Task: estimate the r2SCAN meta-GGA result for a bismuth dopant on a zirconium site (Bi_Zr) in monoclinic ZrO2 (q = +1) (remark: such values missed their lab check).
Answer: O 1s binding energy shift from the defect-free crystal in the initial-state approximation, for one atom 2.1 Å from the defect centre (lower value of 2 site types at this distance) 0.67 eV, initial-state O 1s core-level binding energy shift relative to the pristine crystal, averaged over 2 atoms at 2.1 Å from the defect center (higher value of 2 inequivalent site types at that distance) 0.77 eV, initial-state O 1s core-level binding energy shift relative to the pristine crystal, averaged over 2 atoms at 2.2 Å from the defect center (lower value of 2 inequivalent site types at that distance) 0.55 eV, O 1s BE shift vs. defect-free bulk in the initial-state approximation (single atom 2.2 Å from the defect centre, higher-valued of 2 environments at this distance) 0.61 eV, initial-state ΔBE(O 1s) vs. defect-free crystal (single atom at r = 2.3 Å from defect center) 0.31 eV and initial-state ΔBE(O 1s) vs. defect-free crystal (single atom at r = 3.6 Å from defect center) 0.18 eV

Task: estimate the r²SCAN+rVV10 result for tetragonal (P42/nmc) HfO2 with Ce on 18.8% of the cation sites (stress-free, one quasi-random Hf26Ce6O64 cell) (remark: the tetragonal cell is distorted, and is tetragonal only on average).
Answer: mass per unit volume 9.790 g/cm^3 and effective frequency of the polar phonons 258 cm-1

Task: estimate the HSE06 hybrid DFT result for Gd on In's site in zinc-blende InP (F-43m).
Answer: nearest-neighbor Gd-P distance (charge state 0) 2.67 Å and Gd displacement from the ideal lattice site, charge state 0 0.14 Å

Task: estimate the rev-vdW-DF2//r²SCAN+rVV10 result for the reaction F* + H* → HF (ligand's removal by adsorbed hydrogen; following HF → F* + H*) on bare Ru(0001) (1.01 nm² cell) (remark: not checked against measurements).
Answer: reaction energy with products at infinite separation 0.99 eV, energy of reaction to the adsorbed products (desorption not included) 0.78 eV and desorption energy of the gas-phase product 0.20 eV